| Crystal | Space group | Theory | Remark | E − E(Pm$\bar{3}$n) [meV/atom] |
|---|---|---|---|---|
| Ti3Ir | P4/mmm | RPA@PBEsol | doubtful: it includes the strain energy of another functional's geometry | 37.61 |
| Co | Fm$\bar{3}$m, #225 | rSCAN | doubtful: it includes the strain energy of another functional's geometry | -86.42 |